{"compound": "F-decorated V_O near the interface between the (001) face of monoclinic HfO2 and amorphous SiO2", "system": "0.7 Å into the monoclinic HfO2 from interface 1", "method": "HISS", "remark": "one site in one model; a metastable level in HSE06; its rebonding leaves an atom further out short of a bond; the same calculation in HSE06 missed its lab check", "ε(+1/0) − E_VBM (monoclinic HfO2) [eV]": 5.74, "ε(0/-1) − E_VBM (monoclinic HfO2) [eV]": 5.40}